At the WC level, the (10-10) facet of dihafnium silicide (Hf2Si) (P-62m, #189) (d_slab = 18.8 Å) (remark: doubtful: it includes the strain energy of another functional's geometry) shows a surface energy of 2.30 J/m². At the SOGGA level, the (001) surface of Nb3Ga2C (P4132) (7.0 Å film) (remark: doubtful: it includes the strain energy of another functional's geometry) shows a surface energy of 2.85 J/m². At the vdW-DF-cx level, the (110) facet of Ni-Cu compound Ni4Cu (I4/m, #87) (d_slab = 11.7 Å) (remark: doubtful: it includes the strain energy of another functional's geometry) shows a surface energy of 3.28 J/m². According to r²SCAN+SOC, the (11-20) facet of HgZn3Se4 (mercury zinc selenide) (P3m1, #156) (d_slab = 6.1 Å) (remark: doubtful: it includes the strain energy of another functional's geometry) has a surface energy of 0.30 J/m².